{"compound": "TaSi2C3", "space_group": "Cm", "method": "PBEsol", "density of states within about 0.4 eV of the Fermi level [states/eV per atom]": 0.274}
{"compound": "Au3Rb5O2 (100)", "space_group": "Pbam", "system": "7.3-Å-thick slab", "method": "AM05", "electron affinity [eV]": 1.5}
{"compound": "GeHfO3", "space_group": "R3m", "system": "V substituting for Hf, 1 in 9", "method": "GAM", "remark": "doubtful: it includes the strain energy of another functional's geometry", "substitution energy [eV]": 4.1}
{"compound": "Co2PdPtNi5", "space_group": "Cm", "method": "SevenNet-0 (machine-learned potential)", "formation energy [eV per atom]": 0.0}
{"compound": "NpTe", "space_group": "Pm-3m", "system": "(110) surface, 7.8 Å film", "method": "PBEsol", "mean distance to the nearest neighbour [Å]": 3.136, "distance between the film's outermost nuclei [Å]": 5.505, "shortest distance between two atoms [Å]": 3.063}
{"compound": "Ga2In2N3As", "space_group": "R3m", "method": "r2SCAN+SOC", "density of states within about 0.4 eV of the Fermi level [states/eV per atom]": 0.064}
{"compound": "CuAsO4", "space_group": "I-4", "system": "substitutional gold impurity at the copper site (AuCu), 1 in every 4 substituted", "method": "PBEsol", "substitution energy [eV]": 0.7}
{"compound": "PbCs2Cl2Br2 (100)", "space_group": "I4/mmm", "system": "8.4-Å-thick slab", "method": "HSE06", "electron affinity [eV]": 2.3}
{"compound": "In5Zn2Hf4", "space_group": "P2/m", "method": "SOGGA11", "volume [Å³ per atom]": 22}
{"compound": "CuLaO3", "space_group": "R-3c", "system": "substitutional cadmium impurity at the copper site (CdCu), 12.5% Cd-doped", "method": "r2SCAN", "density of states within about 0.4 eV of the Fermi level [states/eV per atom]": 0.237}
{"compound": "PtNi2F8", "space_group": "C2/m", "method": "PBEsol+SOC", "remark": "not the ground state", "largest spin moment on one atom [μB]": 1.656, "largest orbital moment on one atom, in size [μB]": 0.161}
{"compound": "Cu2O", "space_group": "Pn-3m", "method": "HLE17", "calculated widest gap near the Fermi level [eV]": 0.875, "calculated gap between filled and empty levels [eV]": 0.875, "observed": "band gap = 2.2 eV (0 K)"}
{"compound": "Ti2Hf3S5Se5", "space_group": "Cm", "method": "HSE06+D3(BJ)", "calculated smallest direct gap [eV]": 0.706}
{"compound": "Al3CuPt4", "space_group": "C2/m", "system": "substitutional tin impurity at the aluminum site (SnAl) (next to 4 Al and 8 Pt), 1 in every 12 substituted", "method": "r2SCAN", "density of states within about 0.4 eV of the Fermi level [states/eV per atom]": 0.267}
{"compound": "alpha-aluminium oxide", "system": "substitutional gold impurity at the aluminum site (AuAl), 1 in every 16 substituted", "method": "TASK", "net spin moment of the cell [μB]": 2, "largest spin moment on one atom [μB]": 0.917}
{"compound": "strontium digermanide (SrGe2)", "space_group": "R-3m", "system": "neutral strontium vacancy (VSr), 24-atom simulation cell, Ge-rich chemical potentials", "method": "LDA", "remark": "doubtful", "formation energy [eV]": 1.4}
{"compound": "FeNb2 (100)", "space_group": "I4/mmm", "system": "7.8-Å-thick slab", "method": "PBEsol", "magnetic moment [μB per atom]": 0.3}
{"compound": "SnIr2U2 (100)", "space_group": "P4/mbm", "system": "7.6-Å-thick slab", "method": "rVV10", "work function [eV]": 3.6}
{"compound": "potassium nitrite (KNO2)", "space_group": "P2_1/c", "system": "(010) facet, 4.8-Å-thick slab", "method": "LDA", "remark": "doubtful: it includes the strain energy of another functional's geometry", "surface energy [J/m²]": 0.3}
{"compound": "PdHfSi (010)", "space_group": "P2_1/m", "system": "3.9-Å-thick slab", "method": "PBEsol", "ionization energy [eV]": 4.5}
{"compound": "RhIr (010)", "space_group": "Pmmn", "system": "11.4-Å-thick slab", "method": "LDA", "work function [eV]": 5.5}
{"compound": "Sc2InAl3N6", "space_group": "P-3m1", "system": "neutral N interstitial, 48-atom cell", "method": "PBEsol", "net spin moment of the cell [μB]": 1, "largest spin moment on one atom [μB]": 0.162}
{"compound": "PtRu2Nb", "space_group": "P4/mmm", "method": "r2SCAN+rVV10", "density of states within about 0.4 eV of the Fermi level [states/eV per atom]": 0.717}
{"compound": "thallium(I) triiodide (TlI3)", "space_group": "Pnma", "system": "(010) facet, 12.4-Å-thick slab", "method": "r2SCAN", "electron affinity [eV]": 4.5}
{"compound": "ZrNbZn6", "space_group": "P4/mmm", "system": "Ag substituting for Zn (next to 4 Nb and 8 Zn), 1 in 24", "method": "PBEsol", "density of states within about 0.4 eV of the Fermi level [states/eV per atom]": 0.567}
{"compound": "AgScTe2 (11-20)", "space_group": "R3m", "system": "8.4-Å-thick slab", "method": "mBEEF", "electron affinity [eV]": 4.3}
{"compound": "NbTi4N4", "space_group": "I4/m", "method": "HSE06", "calculated band gap [eV]": 0.0}
{"compound": "Zn3ZrSc", "system": "slab model of the (010) surface, ≈13-Å-thick layer with the outermost Sc substituted by Lu, indices in the ordered crystal's lattice basis", "method": "PBEsol", "work function [eV]": 2.9}
{"compound": "IrMo3", "space_group": "Pm-3n", "system": "substitutional gallium impurity at the iridium site (GaIr), 1 in every 8 substituted", "method": "HSE06", "remark": "doubtful: it includes the strain energy of another functional's geometry", "substitution energy [eV]": -0.5}
{"compound": "InAg4", "space_group": "R-3m", "method": "mBEEF", "calculated band gap [eV]": 0.0}
{"compound": "Hf4O", "system": "slab model of the (010) surface, thickness ≈ 14 Å", "method": "r2SCAN", "density of states within about 0.2 eV of the Fermi level [states/eV per atom]": 0.795}
{"compound": "silicon dioxide (SiO2)", "space_group": "P6_322", "system": "substitutional copper impurity at the silicon site (CuSi), 1 in every 12 substituted", "method": "MACE-MPA-0+D3(BJ) (machine-learned potential)", "substitution energy [eV]": 10.2}